First-principles data

[r²SCAN] monoclinic HfO2 (P21/c), Ba on Hf's site next to N on O's site, charge -1, on the O site with 3 Hf at 2.04 to 2.14 Å, atom: Ba with 8 O at 2.38 to 3.33 Å and 1 N at 2.66 Å, part of the defect: Bader charge of Ba (ground state) = 1.58 e
[HSE] InN, nitrogen-site silicon (remark: this method missed its lab check): highest stable charge = 4 e, lowest stable charge = 0.00 e